{"formula": "Co₃GaAl₂In", "sg": "C2/m", "case": "-1.5% biaxial strain in the (001) plane", "xc": "DFT (r2SCAN)", "total magnetic moment per atom [Bohr magnetons per atom]": 0.17}
{"formula": "Hf₂O₃ (hafnium sesquioxide)", "sg": "C2/m", "case": "+0.75% uniaxial strain along [010]", "xc": "DFT (r2SCAN)", "cell volume per atom [Å³ per atom]": 12.9}
{"formula": "CdPb5O6", "case": "sheet", "xc": "r²SCAN+rVV10", "calculated E_g (direct) [eV]": 2.607}
{"formula": "BaGa2P2O7", "sg": "R32", "xc": "LAK", "remark": "doubtful: the cell's symmetry or starting geometry may have kept it from a lower structure", "m_e* [m_e]": 8.38}
{"formula": "As2S3", "sg": "P-1", "case": "-1% biaxial strain in the (001) plane", "expt.": "unstrained As2S3 (phase not stated): smallest direct gap = 2.9 eV (single crystal, 10 K, strong direct-transition edge, optical absorption)", "xc": "PBE0", "calculated E_g (direct) [eV]": 3.744}
{"formula": "AgNiIn₂", "sg": "P3m1", "xc": "rSCAN", "cell volume per atom [Å³ per atom]": 19.1}
{"formula": "Ag₃ClI₂", "sg": "Imm2", "xc": "PET-MAD-S 1.6 (machine-learned potential)", "cell volume per atom [Å³ per atom]": 32.3}
{"formula": "Rb2SrSn2S4", "sg": "C2/m", "xc": "DFT (PBEsol)", "remark": "doubtful", "orientationally averaged effective hole mass (harmonic average) [m_e]": 0.507}
{"formula": "InSiTe₃", "case": "2D slab", "xc": "GW (G0W0 from r²SCAN)", "calculated energy gap [eV]": 1.95}
{"formula": "CdSiO₃ (cadmium metasilicate)", "sg": "R3̄c", "case": "on the lattice of ZnSiO3", "xc": "DFT (PBEsol)", "avg. NN distance r_NN [Å]": 1.840, "mean distance d_avg of the 3 nearest atoms from the Cd site [Å]": 2.137}
{"formula": "YHfPt₆", "sg": "Cmmm", "case": "Cmmm order", "xc": "DFT (PBEsol)", "average DOS within approximately ±0.4 eV of the Fermi level [states/eV per atom]": 0.461, "relative energy E_rel (reference: P4/mmm ordering) [meV per atom]": 5.615}
{"formula": "Ca₅MgTe₅S", "sg": "Cm", "xc": "HSE12", "calculated energy gap [eV]": 2.65}
{"formula": "In2WO6", "sg": "I-42m", "xc": "DFT (PBEsol)", "B_0 [GPa]": 147}
{"formula": "Sc₄Pd₃Zn", "sg": "P4/mmm", "xc": "MACE-MPA-0 (machine-learned potential)", "B_0 [GPa]": 88}
{"formula": "ordered Mg₀.₂₅Hg₀.₇₅Se₀.₅Te₀.₅", "sg": "Cmm2", "xc": "WC", "remark": "without LO-TO splitting", "ω_max(Γ) [cm-1]": 285}
{"formula": "MgLa₂ZrO₆", "sg": "R3̄", "case": "+1.5% biaxial strain in the (0001) plane, other dimensions held", "xc": "hybrid DFT (HSE06)", "avg. NN distance r_NN [Å]": 2.153, "shortest O–neighbor distance in the first coordination shell [Å]": 2.095, "distance from oxygen to the furthest atom in its first coordination sphere [Å]": 2.117}
{"formula": "Ru2Co3Ni2", "sg": "R3m", "xc": "PBEsol+DMFT", "remark": "not the ground state", "calculated energy gap [eV]": 0.00}
{"formula": "Bi₃SbSTe₅", "sg": "R3m", "xc": "HSE06+D3(BJ)", "calculated E_g (direct) [eV]": 0.799}
{"formula": "La3AlO6", "sg": "R-3", "case": "at 9 GPa", "xc": "DFT (r2SCAN)", "calculated E_g (direct) [eV]": 4.431}
{"formula": "C₅H₅I₃GaN", "sg": "P2₁/c", "xc": "DFT (LDA)", "m_e* [m_e]": 6.05}
{"formula": "Nb₂MoAl₁₂", "sg": "Cm", "case": "+0.5% uniaxial strain along [010]", "xc": "DFT (r2SCAN)", "calculated energy gap [eV]": 0.00}
{"formula": "PtNi₇", "sg": "P6̄m2", "xc": "PBEsol+DMFT", "largest long-lived d-shell local moment in the paramagnetic state [μ_B]": 0.434, "largest equal-time local magnetic moment of any d shell [μ_B]": 1.049, "ratio of the quasiparticle effective mass to the band mass": 2.244}
{"formula": "C₁₂H₈AuN₅O₃", "sg": "C2", "xc": "HSE06+D3", "density ρ [g/cm3]": 2.285, "avg. NN distance r_NN [Å]": 1.187, "a [Å]": 26.09, "unit-cell parameter b [Å]": 7.030, "cell length c [Å]": 3.715, "β (conventional cell) [°]": 94.67}
{"formula": "Zn₂SnHfO₆", "sg": "R3", "xc": "vdW-DF", "cell volume per atom [Å³ per atom]": 12.3}